1. Al substituting for Si at the Σ11 (113)[1-10] symmetric tilt grain boundary in fluorite NiSi2, substituting for Si 1.3 Å from the boundary plane, one solute atom per 0.72 nm²: r²SCAN (remark: not checked against measurements) segregation energy from a substitutional site in bulk NiSi2 (negative if bound) 0.28 eV